Calculated properties

r2SCAN gives Ca3Cu4Sb4 [#164] an unscreened plasma energy of the conduction electrons of 3.15 eV, an unscreened plasma energy (minimum over polarisation directions) of 1.03 eV, a lowest plasmon energy ħω_pl of 13.62 eV, a solar absorptance of an opaque sample of 57 %, a luminous transmittance of a 10 nm thick film of 34 % and a width of the hyperbolic region of 0.43 eV.

r2SCAN predicts that CaLaAuGa [F-43m] has a density of states at the Fermi level of 0.69 per eV per atom.

HSE06 gives Fe3(BO3)F3 [#176] a largest absolute integrated magnetization in any Fe atomic sphere of 3.42 μ_B.

r2SCAN gives AlNpF6 [#225] a formation energy of -3.93 eV atom⁻¹.

r²SCAN+rVV10 gives C16H18Br2N2NiO2S4 [#2] a hole effective mass mh* at 18° from [100] of 6.5 m_e, a hole effective mass along a direction 12° from [10−1] of 15 m_e and a mh* (11° from b*) of 49 m_e.

r2SCAN gives MgZr2Rh4Zn [R-3m] an imaginary dielectric function ε2 (interband only) at 3 eV of 12 and an imaginary dielectric function ε2 (interband only) at 5 eV of 13.

r2SCAN gives Sc2IrAg [#225] an imaginary dielectric function ε2 (interband only) at 0.5 eV of 43, an imaginary dielectric function ε2 (interband only) at 0.75 eV of 42, an imaginary dielectric function ε2 (interband only) at 1 eV of 34, an imaginary dielectric function ε2 (interband only) at 1.25 eV of 20, an imaginary dielectric function ε2 (interband only) at 1.5 eV of 11 and an imaginary dielectric function ε2 (interband only) at 2 eV of 12.

HSE06 gives Cs2NiCo3F12 [#12] a computed Eg (direct) of 2.18 eV.

r2SCAN predicts that Ti4GeN2 [#63] has an imaginary dielectric function ε2 (interband only) at 3 eV of 13 and an imaginary dielectric function ε2 (interband only) at 5 eV of 8.6.

r2SCAN gives YAg2Al [#225] a mean net atomic charge of Y from Bader analysis of 1.65 e, a mean net atomic charge of Ag from Bader analysis of -1.00 e and a mean net atomic charge of Al from Bader analysis of 0.35 e.

r²SCAN+rVV10 predicts that AgIn3As2Te2 [#115] has a color coordinate L* of 67, an a* (CIELAB colour) of -2, a CIELAB b* of 3 and a C* of 3.

r²SCAN + spin-orbit coupling gives BaScTe3 [C2/m] a magnitude of the valence-band spin splitting of 0.00 meV, a linear-in-k valence-band spin-splitting parameter of 0.00 eV Å, a conduction-electron spin splitting of 0.00 meV and a CB spin-splitting coefficient α of 0.00 eV Å.